When MgPb₃SnS₅ in No. 160 (-3.6% uniaxial strain along [0001], other dimensions held) is calculated with HSE06, the theoretical smallest direct gap is 0.532 eV, the energy relative to the unstrained cell is 9.922 meV/atom and the uniaxial stress, positive in tension is -3.667 GPa.